1. ScAl7N8 [Cm], interstitial Pd atom (Pd_i), an ordered alloy, in the growth that favours it most, with chemical potentials relative to the elements of -0.13 eV for Pd: r2SCAN with HSE06 band edges (remark: a lower state may be missing; the host itself is unstable; the chemical potentials are unsure; not checked against measurements) formation energy in the +1 charge state with the Fermi level at the valence band maximum 3.36 eV
2. cubic SrTiO3, Er atom occupying a Ti lattice site (Er_Ti), with chemical potentials relative to the elements of 0 eV for Er and 0 eV for Ti: r2SCAN with HSE06 band edges (remark: the guest's 4f shell is frozen; not checked against measurements) formation energy in the +1 charge state with the Fermi level at the valence band maximum 2.83 eV, formation energy in the -1 charge state with the Fermi level at the valence band maximum 3.75 eV, formation energy with the Fermi level at midgap 2.09 eV
3. GaAl3P4 [P-43m], Ce atom occupying an Al lattice site (Ce_Al), an ordered alloy, in the growth that favours it most, with chemical potentials relative to the elements of -2.51 eV for Ce and -0.44 eV for Al: r2SCAN with HSE06 band edges (remark: not converged with the cell's size; not checked against measurements) formation energy in the +2 charge state with the Fermi level at the valence band maximum 2.52 eV
4. wurtzite CdSe [P63mc], interstitial Pt atom (Pt_i), in the growth that favours it most, with chemical potentials relative to the elements of -0.08 eV for Pt: r2SCAN+rVV10 with HSE06 band edges (remark: a lower state may be missing; not checked against measurements) formation energy in the +2 charge state with the Fermi level at the valence band maximum 0.99 eV, formation energy in the +1 charge state with the Fermi level at the valence band maximum 1.25 eV, formation energy in the 0 charge state with the Fermi level at the valence band maximum 1.79 eV, formation energy with the Fermi level at midgap 1.79 eV
5. GaAlSb2 [P-4m2], Zn atom occupying an Al lattice site (Zn_Al), an ordered alloy, in the growth that favours it most, with chemical potentials relative to the elements of 0 eV for Zn and -0.37 eV for Al: r2SCAN+rVV10 with HSE06 band edges + a hydrogenic model with r2SCAN's band mass (remark: not checked against measurements) formation energy in the 0 charge state with the Fermi level at the valence band maximum 0.52 eV
6. Ga7AlAs8 [F-43m], Ge atom occupying a Ga lattice site (Ge_Ga), an ordered alloy, on the 4a site with 4 As neighbours at a mean 2.46 Å, in the growth that favours it most, with chemical potentials relative to the elements of -0.05 eV for Ge and -0.83 eV for Ga: r2SCAN with HSE06 band edges + a hydrogenic model with r2SCAN's band mass (remark: not checked against measurements) formation energy in the 0 charge state with the Fermi level at the valence band maximum 1.08 eV
7. Al8SbAs7 [F-43m], Si atom occupying an Al lattice site (Si_Al), an ordered alloy, on the 16e site with 3 As + 1 Sb neighbours at a mean 2.49 Å, in the growth that favours it most, with chemical potentials relative to the elements of 0 eV for Si and -0.54 eV for Al: r2SCAN with HSE06 band edges (remark: not checked against measurements) formation energy in the +1 charge state with the Fermi level at the valence band maximum -0.29 eV, formation energy in the -1 charge state with the Fermi level at the valence band maximum 3.53 eV, formation energy with the Fermi level at midgap 0.54 eV
8. ferroelectric LiTaO3 [R3c], interstitial Fe, in the growth that favours it most, with chemical potentials relative to the elements of 0 eV for Fe: r2SCAN with HSE06 band edges (remark: a lower state may be missing; an unsure finite-size correction; the guest may have taken a host atom's site; not checked against measurements) formation energy in the +5 charge state with the Fermi level at the valence band maximum -11.64 eV
9. YAG (Y3Al5O12), Co atom occupying an Y lattice site (Co_Y), in the growth that favours it most, with chemical potentials relative to the elements of -1.77 eV for Co and -8.43 eV for Y: r2SCAN with HSE06 band edges (remark: not checked against measurements) formation energy in the +2 charge state with the Fermi level at the valence band maximum 0.65 eV, formation energy in the +1 charge state with the Fermi level at the valence band maximum 1.22 eV, formation energy in the 0 charge state with the Fermi level at the valence band maximum 2.14 eV, formation energy in the -1 charge state with the Fermi level at the valence band maximum 4.36 eV, formation energy in the -2 charge state with the Fermi level at the valence band maximum 10.05 eV, formation energy with the Fermi level at midgap 1.24 eV
10. GaAl7N8 [Cm], Bi on Al's site, an ordered alloy, on the 4b site with 4 N neighbours at a mean 1.89 Å, with the pure elements as reservoirs: HSE06 (remark: not checked against measurements) formation energy in the -2 charge state with the Fermi level at the valence band maximum 17.37 eV
11. o-HfO2 [Pca21], Co atom occupying a Hf lattice site (Co_Hf), in the growth that favours it most, with chemical potentials relative to the elements of -1.77 eV for Co and -9.15 eV for Hf: r2SCAN with HSE06 band edges (remark: an unsure finite-size correction; not checked against measurements) formation energy in the -5 charge state with the Fermi level at the valence band maximum 22.93 eV
12. alpha-Al2O3 [R-3c], Si on O's site, with the pure elements as reservoirs: HSE06 (remark: not checked against measurements) formation energy in the +3 charge state with the Fermi level at the valence band maximum -0.23 eV
13. wurtzite BeO, interstitial Ti atom (Ti_i), with the pure elements as reservoirs: HSE06 (remark: a lower state may be missing; a hybrid suits this metal reservoir poorly; not checked against measurements) formation energy in the +4 charge state with the Fermi level at the valence band maximum -7.26 eV, formation energy in the -3 charge state with the Fermi level at the valence band maximum 34.18 eV, formation energy in the -4 charge state with the Fermi level at the valence band maximum 43.14 eV
14. hafnon (HfSiO4), Ta atom occupying a Si lattice site (Ta_Si), in the growth that favours it most, with chemical potentials relative to the elements of -0.46 eV for Ta and -1.02 eV for Si: r2SCAN with HSE06 band edges (remark: not converged with the cell's size; not checked against measurements) formation energy in the +1 charge state with the Fermi level at the valence band maximum -2.10 eV, formation energy in the 0 charge state with the Fermi level at the valence band maximum 3.10 eV, formation energy in the -1 charge state with the Fermi level at the valence band maximum 9.40 eV, formation energy in the -2 charge state with the Fermi level at the valence band maximum 15.63 eV, formation energy in the -3 charge state with the Fermi level at the valence band maximum 21.95 eV, formation energy with the Fermi level at midgap 1.53 eV
15. stibnite Sb2S3 [Pnma], interstitial As atom (As_i), in the growth that favours it most, with chemical potentials relative to the elements of 0 eV for As: r2SCAN+rVV10 with HSE06 band edges (remark: a lower state may be missing; not checked against measurements) formation energy in the -2 charge state with the Fermi level at the valence band maximum 4.42 eV, formation energy in the -3 charge state with the Fermi level at the valence band maximum 5.54 eV, formation energy with the Fermi level at midgap 1.38 eV
16. ceria (CeO2) [Fm-3m], interstitial Ar, in the growth that favours it most, with chemical potentials relative to the elements of 0 eV for Ar: r2SCAN with HSE06 band edges (remark: a lower state may be missing; not checked against measurements) formation energy in the +1 charge state with the Fermi level at the valence band maximum 5.47 eV, formation energy in the 0 charge state with the Fermi level at the valence band maximum 5.35 eV, formation energy with the Fermi level at midgap 5.35 eV
17. InAl3As4 [P-43m], interstitial B atom (B_i), an ordered alloy, in the growth that favours it most, with chemical potentials relative to the elements of -0.11 eV for B: r2SCAN with HSE06 band edges (remark: a lower state may be missing; not checked against measurements) formation energy in the -3 charge state with the Fermi level at the valence band maximum 10.44 eV, formation energy with the Fermi level at midgap 3.88 eV
18. zinc-blende AlSb, interstitial Cr atom (Cr_i), in the growth that favours it most, with chemical potentials relative to the elements of -0.13 eV for Cr: r2SCAN+rVV10 with HSE06 band edges (remark: a lower state may be missing; the defect may not keep this charge in a larger cell; an unsure finite-size correction; not checked against measurements) formation energy in the +3 charge state with the Fermi level at the valence band maximum 1.56 eV
19. Al4Sb3As [P-43m], B atom occupying an Al lattice site (B_Al), an ordered alloy, in the growth that favours it most, with chemical potentials relative to the elements of -0.12 eV for B and -0.48 eV for Al: r2SCAN+rVV10 with HSE06 band edges (remark: not checked against measurements) formation energy in the 0 charge state with the Fermi level at the valence band maximum 1.75 eV, formation energy with the Fermi level at midgap 1.75 eV
20. Mg3CdTe4 [P-43m], Sb on Te's site, an ordered alloy, in the growth that favours it most, with chemical potentials relative to the elements of 0 eV for Sb and -0.87 eV for Te: r2SCAN+rVV10 with HSE06 band edges (remark: not checked against measurements) formation energy in the +3 charge state with the Fermi level at the valence band maximum 0.97 eV, formation energy in the +2 charge state with the Fermi level at the valence band maximum 0.99 eV, formation energy in the +1 charge state with the Fermi level at the valence band maximum 1.19 eV, formation energy in the 0 charge state with the Fermi level at the valence band maximum 1.55 eV, formation energy in the -1 charge state with the Fermi level at the valence band maximum 2.54 eV, formation energy with the Fermi level at midgap 1.16 eV
21. rutile MgF2 [P42/mnm], Se atom occupying a F lattice site (Se_F), in the growth that favours it most, with chemical potentials relative to the elements of 0 eV for Se and -4.27 eV for F: r2SCAN with HSE06 band edges (remark: an unsure finite-size correction; not checked against measurements) formation energy in the +5 charge state with the Fermi level at the valence band maximum -6.76 eV, formation energy in the +4 charge state with the Fermi level at the valence band maximum -6.52 eV, formation energy in the +3 charge state with the Fermi level at the valence band maximum -5.68 eV, formation energy in the +2 charge state with the Fermi level at the valence band maximum -2.96 eV
22. hexagonal MoTe2, interstitial Fe atom (Fe_i), in the growth that favours it most, with chemical potentials relative to the elements of 0 eV for Fe: r2SCAN+rVV10 with HSE06 band edges (remark: a lower state may be missing; the defect may not keep this charge in a larger cell; not checked against measurements) formation energy in the -2 charge state with the Fermi level at the valence band maximum 4.30 eV
23. luzonite Ga3AlAs4, F atom occupying an As lattice site (F_As), an ordered alloy, in the growth that favours it most, with chemical potentials relative to the elements of -5.05 eV for F and -0.9 eV for As: r2SCAN with HSE06 band edges (remark: not checked against measurements) formation energy in the +2 charge state with the Fermi level at the valence band maximum 1.61 eV, formation energy in the +1 charge state with the Fermi level at the valence band maximum 2.49 eV, formation energy in the 0 charge state with the Fermi level at the valence band maximum 2.91 eV, formation energy in the -1 charge state with the Fermi level at the valence band maximum 4.45 eV, formation energy in the -2 charge state with the Fermi level at the valence band maximum 5.70 eV, formation energy with the Fermi level at midgap 2.91 eV
24. InAlP2 [P-4m2], Re atom occupying an In lattice site (Re_In), in the growth that favours it most, with chemical potentials relative to the elements of -0.13 eV for Re and -0.1 eV for In: r2SCAN with HSE06 band edges (remark: an unsure finite-size correction; not checked against measurements) formation energy in the -3 charge state with the Fermi level at the valence band maximum 10.06 eV